Simulation summary

At the SevenNet-l3i5 (machine-learned potential) level, Cs2ZnCl4F in P4/mmm shows an elastic stiffness c44 of 10.92 GPa, a largest normal-mode wavenumber at the simulation cell's Brillouin-zone center of 176.0 cm^-1, a Hill-averaged Poisson ratio of 0.281, a polycrystalline longitudinal sound velocity of 2.775 km/s, a S-wave velocity of the polycrystalline material of 1.533 km/s and a θ_D from the mean sound velocity of 159.6 K.
According to PET-OMat-S (machine-learned potential), Ge5SSe3Te in R3m has an elastic stiffness c44 of 25.12 GPa, a Hill-averaged Poisson ratio of 0.263, a polycrystalline longitudinal sound velocity of 3.362 km/s, a S-wave velocity of the polycrystalline material of 1.906 km/s and a θ_D from the mean sound velocity of 218.0 K.